Computed values

1. CaRu2O6 (P-31m), (11-20) surface, 5.2 Å film: r2SCAN meta-GGA surface energy 0.73 J/m²
2. monoclinic AgGa2Al3(010) slab (C2/m, No. 12), 8.7 Å slab: DFT-LDA (remark: doubtful: it includes the strain energy of another functional's geometry) surface energy 0.99 J/m²